Calculated properties

AlH$_3$(N(CH$_3$)$_3$) adsorbed on Rh(111) precovered with 11.9 Al per nm², 1.01 nm² of surface per periodic cell / rev-vdW-DF2 (remark: the search may have missed a lower arrangement of the layer) / shortest adsorbate-to-substrate Al–Rh bond distance: 2.45 Å / nearest-neighbor distance from adsorbate Al to surface Al: 2.81 Å / shortest adsorbate-to-substrate H–Al bond distance: 1.68 Å / Al–N bond length in the adsorbate: 2.13 Å / C–N bond length in the adsorbate: 1.49 Å / longest Al-H bond length in the adsorbate: 1.93 Å